Computed values

a-Ga-Zn-O (cation ratio Ga:Zn = 5:1), O atom (bonded to 3 Ga; 2.05 Å from the defect) at an O vacancy holding two H (charge 0; as two H on metals; the missing O was bonded to 3 Ga; nearest metals Ga at 1.7 Å, Ga at 1.9 Å, Ga at 2.1 Å, Zn at 2.9 Å and Ga at 3.0 Å); LAK on r2SCAN geometries (remark: such values missed their lab check; a learned potential made the glass); nuclear quadrupole coupling constant C_Q of ¹⁷O 5.26 MHz
reaction Ir(hfac)(CO)2* → Ir(CO)2* + hfac* on Ir(111) precovered with 4.3 C2H5 per nm², 1.61 nm² cell, hfac: hexafluoroacetylacetonate; r2SCAN+rVV10//rev-vdW-DF2 (remark: the same calculation in rev-vdW-DF2 missed its lab check on clean surfaces' barriers; the barrier may be too high, as the path starts above the reactants' lowest state; the clean surface's value is doubtful); ΔΔE_TS (covered − clean, each vs. gas phase) 2.27 eV
hexagonal La2O3 [P-3m1], N on O's site next to Zr on La's site, charge +1, spin 1/2, on the O site with 6 La at a mean 2.73 Å, about C1 symmetry, nucleus: Zr with 5 O at 2.05 to 2.22 Å and 1 N at 2.34 Å, part of the defect, 2.34 Å from the atom with the most spin; PBEsol on HSE06 geometries (remark: this charge is never the stable one; the isotropic part lacks core polarization); ⁹¹Zr anisotropic hyperfine coupling constant b (A∥ = a + 2b) -0.70 MHz
c-diindium trioxide, nitrogen–vacancy complex (N_O–V_In), at the In site with 6 O neighbors (average distance 2.19 Å), spin moment 1 μB in the +1 charge state and 2 μB in the 0 charge state, with the +1 charge state in a metastable structure; DD-r2SCAN (remark: one charge is never the lowest (negative U); the host also self-traps holes; such values missed their lab check); 0 K emission peak width (FWHM) for capture of a VBM hole by the 0 charge state 0.44 eV